Task: estimate the derived from AMSET without the carriers' screening of phonons (r2SCAN's bands fitted to HSE06's, with spin-orbit coupling), and from the phonons' Boltzmann equation (r2SCAN) result for NaCu3TiSe4 [P-43m, No. 215] (temperature: 300).
Answer: peak n-type ZT at 900 K with the lattice thermal conductivity scaled from 300 K 1.35

Q: What does derived from AMSET without the carriers' screening of phonons (r2SCAN's bands fitted to HSE06's, with spin-orbit coupling), and from the phonons' Boltzmann equation (r2SCAN) give for ordered Mg0.75Zn0.25O [Pm-3m, No. 221]?
A: The peak n-type ZT at 900 K with the lattice thermal conductivity scaled from 300 K is 0.030.

Task: estimate the derived from AMSET without the carriers' screening of phonons (r2SCAN's bands fitted to HSE06's, with spin-orbit coupling), and from the phonons' Boltzmann equation (r2SCAN) result for LiMoO2 [P-1, No. 2].
Answer: peak n-type ZT at 900 K with the lattice thermal conductivity scaled from 300 K 0.4

Task: estimate the derived from AMSET without the carriers' screening of phonons (r2SCAN's bands fitted to HSE06's, with spin-orbit coupling), and from the phonons' Boltzmann equation (r2SCAN) result for SiTe2 [Fdd2] (temperature: 300).
Answer: peak n-type ZT at 900 K with the lattice thermal conductivity scaled from 300 K 2.41

Task: estimate the derived from AMSET without the carriers' screening of phonons (r2SCAN's bands fitted to HSE06's, with spin-orbit coupling), and from the phonons' Boltzmann equation (r2SCAN) result for TlCuHfS3 [P21/m, No. 11] (temperature: 300).
Answer: peak n-type ZT at 900 K with the lattice thermal conductivity scaled from 300 K 0.92

Q: What does derived from AMSET without the carriers' screening of phonons (r2SCAN's bands fitted to HSE06's, with spin-orbit coupling), and from the phonons' Boltzmann equation (r2SCAN+rVV10) give for Te8S [C2, No. 5] (temperature: 300)?
A: The peak n-type ZT at 900 K with the lattice thermal conductivity scaled from 300 K is 2.22.

Q: What does derived from AMSET without the carriers' screening of phonons (r2SCAN's bands fitted to HSE06's, with spin-orbit coupling), and from the phonons' Boltzmann equation (r2SCAN+rVV10) give for ordered Sn0.5Ge0.5Se0.5S0.5 [Pmc21, No. 26] (temperature: 300)?
A: The peak n-type ZT at 900 K with the lattice thermal conductivity scaled from 300 K is 1.42.

Task: estimate the derived from AMSET without the carriers' screening of phonons (r2SCAN's bands fitted to HSE06's, with spin-orbit coupling), and from the phonons' Boltzmann equation (r2SCAN) result for ScSe2 [C2/m].
Answer: peak n-type ZT at 900 K with the lattice thermal conductivity scaled from 300 K 0.47

Task: estimate the derived from AMSET without the carriers' screening of phonons (r2SCAN's bands fitted to HSE06's, with spin-orbit coupling), and from the phonons' Boltzmann equation (r2SCAN+rVV10) result for Bi2In4S9 [P21/m, No. 11].
Answer: peak n-type ZT at 900 K with the lattice thermal conductivity scaled from 300 K 0.48